## monoclinic B2Pt3Rh in C2/m
DFT-r2SCAN results
⟨V_Bader⟩(Rh): 14.5 Å³
⟨V_Bader⟩(Pt): 16.8 Å³
⟨V_Bader⟩(B): 5.8 Å³

## tetragonal Ca5GaMg4 in P4/mmm
DFT-r2SCAN results
⟨V_Bader⟩(Ca): 17.6 Å³
⟨V_Bader⟩(Mg): 42.1 Å³
⟨V_Bader⟩(Ga): 40.9 Å³

## hexagonal AsPb3Zr5 in P6_3/mcm
DFT-r2SCAN results
⟨V_Bader⟩(Zr): 17.1 Å³
⟨V_Bader⟩(Pb): 30.7 Å³
⟨V_Bader⟩(As): 22.6 Å³

## Sm3CuSnS7 in P63
DFT-r2SCAN results
⟨V_Bader⟩(Sm): 17.8 Å³
⟨V_Bader⟩(Cu): 13.6 Å³
⟨V_Bader⟩(Sn): 16.4 Å³
⟨V_Bader⟩(S): 26.2 Å³

## rhombohedral InPdRh2Sc4 in R-3m
DFT-r2SCAN results
⟨V_Bader⟩(Sc): 11.0 Å³
⟨V_Bader⟩(Rh): 26.5 Å³
⟨V_Bader⟩(Pd): 24.0 Å³
⟨V_Bader⟩(In): 25.5 Å³

## Sr3La in P63/mmc
DFT-r2SCAN results
⟨V_Bader⟩(Sr): 36.3 Å³
⟨V_Bader⟩(La): 94.6 Å³

## monoclinic Ga3InLa3 in C2/m
DFT-r2SCAN results
⟨V_Bader⟩(La): 26.6 Å³
⟨V_Bader⟩(In): 27.1 Å³
⟨V_Bader⟩(Ga): 27.4 Å³

## monoclinic C3Mo2Sn3Zr4 in C2/c
DFT-r2SCAN results
⟨V_Bader⟩(Zr): 13.6 Å³
⟨V_Bader⟩(Mo): 15.6 Å³
⟨V_Bader⟩(Sn): 25.7 Å³
⟨V_Bader⟩(C): 12.7 Å³

## monoclinic FN3Pa2 in C2/m
DFT-r2SCAN results
⟨V_Bader⟩(Pa): 15.8 Å³
⟨V_Bader⟩(N): 13.1 Å³
⟨V_Bader⟩(F): 10.8 Å³

## monoclinic Br12Tl5U2 in C2/m
r²SCAN+U results
⟨V_Bader⟩(Tl): 34.7 Å³
⟨V_Bader⟩(U): 21.5 Å³
⟨V_Bader⟩(Br): 41.4 Å³

## tetragonal In8IrSc2 in P4/mmm
DFT-r2SCAN results
⟨V_Bader⟩(Sc): 13.3 Å³
⟨V_Bader⟩(Ir): 24.2 Å³
⟨V_Bader⟩(In): 24.2 Å³

## orthorhombic NiPd14Sb in Amm2
DFT-r2SCAN results
⟨V_Bader⟩(Ni): 11.3 Å³
⟨V_Bader⟩(Pd): 15.2 Å³
⟨V_Bader⟩(Sb): 15.9 Å³

## monoclinic Cl8Fe3 in C2/m
r²SCAN+U+rVV10 results
⟨V_Bader⟩(Fe): 11.0 Å³
⟨V_Bader⟩(Cl): 30.4 Å³

## monoclinic C20H11NO2 in C2/c
r²SCAN+rVV10 results
⟨V_Bader⟩(C): 9.9 Å³
⟨V_Bader⟩(H): 5.9 Å³
⟨V_Bader⟩(O): 18.8 Å³
⟨V_Bader⟩(N): 11.0 Å³

## monoclinic Ag7S2Te2 in C2/m
DFT-r2SCAN results
⟨V_Bader⟩(Ag): 20.9 Å³
⟨V_Bader⟩(Te): 31.5 Å³
⟨V_Bader⟩(S): 22.2 Å³

## RbV2(PO4)3 in C2
r²SCAN+U results
⟨V_Bader⟩(Rb): 24.5 Å³
⟨V_Bader⟩(V): 6.8 Å³
⟨V_Bader⟩(P): 2.7 Å³
⟨V_Bader⟩(O): 15.2 Å³

## orthorhombic Cu2S4SiSr in I222
DFT-r2SCAN results
⟨V_Bader⟩(Sr): 18.9 Å³
⟨V_Bader⟩(Cu): 15.1 Å³
⟨V_Bader⟩(Si): 5.6 Å³
⟨V_Bader⟩(S): 26.9 Å³

## orthorhombic OPTi3 in Cmcm
DFT-r2SCAN results
⟨V_Bader⟩(Ti): 10.8 Å³
⟨V_Bader⟩(P): 20.3 Å³
⟨V_Bader⟩(O): 10.2 Å³

## orthorhombic GeTi in Pnma
DFT-r2SCAN results
⟨V_Bader⟩(Ti): 11.1 Å³
⟨V_Bader⟩(Ge): 20.7 Å³

## rhombohedral CaGe7Rh3 in R-3c
DFT-r2SCAN results
⟨V_Bader⟩(Ca): 12.8 Å³
⟨V_Bader⟩(Rh): 18.8 Å³
⟨V_Bader⟩(Ge): 16.5 Å³

## tetragonal Na2P2Ra in I4/mmm
r²SCAN+rVV10 results
⟨V_Bader⟩(Na): 9.9 Å³
⟨V_Bader⟩(Ra): 33.0 Å³
⟨V_Bader⟩(P): 36.9 Å³

## CeI2Br2 in C2/c
r²SCAN+rVV10 results
⟨V_Bader⟩(Ce): 20.0 Å³
⟨V_Bader⟩(I): 46.8 Å³
⟨V_Bader⟩(Br): 41.7 Å³

## tetragonal CuNi2Zn in I4/mmm
DFT-r2SCAN results
⟨V_Bader⟩(Ni): 11.5 Å³
⟨V_Bader⟩(Cu): 11.1 Å³
⟨V_Bader⟩(Zn): 10.8 Å³

## tetragonal Ag4Ca3In in P4/mmm
DFT-r2SCAN results
⟨V_Bader⟩(Ca): 14.5 Å³
⟨V_Bader⟩(Ag): 29.7 Å³
⟨V_Bader⟩(In): 24.8 Å³